I on ethylbenzene-precovered Ru(0001) (1.3 molecules nm⁻²), 1.59 nm² cell, PhEt: ethylbenzene by rev-vdW-DF2 => shortest bond from adsorbate I to surface Ru 2.72 Å